DFT results

| crystal | symmetry | method | formation energy [eV/atom] |
|---|---|---|---|
| YCuO3 | R-3c | WC | -2.04 |